First-principles data

r²SCAN predicts that an O atom (bonded to 2 In and 2 Zn; 2.70 Å from the defect) at an O vacancy holding one H (charge +1; as H on metal; the missing O was bonded to 1 In, 1 Ga and 1 Zn; nearest metals Zn at 1.8 Å, In at 2.0 Å, Ga at 2.8 Å, Zn at 3.0 Å and Zn at 3.3 Å) in reduced-density amorphous InGaZnO$_{4}$ (ρ = 5.24 g cm⁻³) (remark: not checked against measurements; a learned potential made the glass; the structure isn't a minimum in HSE06; without the cell's charged background, about 0.2 eV higher per unit of positive charge; with the core hole its sign may differ) has an initial-state O 1s binding-energy shift (relative to its element's mean in the defect-free film) of -0.03 eV and an initial-state O 1s binding-energy shift (relative to the same atom without the defect) of 0.17 eV.